compound, symmetry, theory, result
Cr6HfP4, #187, PBEsol, lowest optical phonon at the zone centre (negative if imaginary) 90.93 cm⁻¹
BaGe3S4, #65, r²SCAN, electron effective mass 0.16 m_e